When SnCl3Br [Pmn21] is calculated with rVV10, the volume per atom is 31.6 Å^3/atom. When B<sub>3</sub>As<sub>2</sub>Sb [P3m1, No. 156] (-1.5% biaxial strain parallel to (10-10)) is calculated with DFT-r2SCAN, the volume per atom is 14.8 Å^3/atom.